First-principles data

1. TiGe2TaO6 in P4/mmm, no. 123: PBEsol energy of formation -1.99 eV per atom
2. YMoSe3 in P3m1, no. 156, +3.6% biaxial strain in the (0001) plane, other dimensions held: PBE+D3(BJ) net moment 0.40 μB per atom
3. Ta2O5 in Pmm2, +2.25% shear strain between [001] and [100]: HSE06@PBE calculated band gap 3.85 eV [experimental value: unstrained Ta2O5 (phase not stated): band gap 4.0 eV (approximate)]
4. YInSc2Al2N6 in C2, no. 5, +0.8% uniaxial strain along [010]: PBE calculated band gap 1.55 eV
5. Se in P3121, no. 152, +2.4% shear strain between [0001] and [11-20]: LDA calculated band gap 0.30 eV [experimental value: unstrained Se (P3121): band gap 1.8 eV (0 K)]
6. CoGa in Pm-3m, no. 221, on the lattice of RuGa: r²SCAN net moment 0.37 μB per atom
7. ordered In0.2Ga0.8Sb in I-4m2, no. 119: PBE+D3 volume 31.0 Å³ per atom
8. Fe9Pt2Ge in Cmmm, no. 65: PBE calculated band gap 0.00 eV
9. InAlBN3 in P3m1, no. 156: PBE (remark: doubtful: the gap is so narrow that the bands may be inverted) mean electron mass 0.20 electron masses
10. Ti2Si3C5 in R3m, -0.8% uniaxial strain along [1-100]: r²SCAN (remark: doubtful) mean electron mass 0.75 electron masses
11. ordered W0.25Mo0.75N in P-6m2, no. 187, -4.5% uniaxial strain along [0001]: PBEsol lattice constant a 2.874 Å, lattice constant c 10.84 Å, density 11.30 g/cm³, mean distance to the nearest neighbour 2.125 Å, shortest distance from Mo to its first shell of neighbours 2.120 Å, longest distance from Mo to its first shell of neighbours 2.187 Å
12. BaNi2PAs in I4mm, no. 107, -0.5% biaxial strain in the (001) plane: PBEsol lattice constant a 3.941 Å, lattice constant c 11.97 Å, density 6.441 g/cm³, mean distance to the nearest neighbour 2.468 Å, shortest distance from Ni to its first shell of neighbours 2.222 Å, longest distance from Ni to its first shell of neighbours 2.332 Å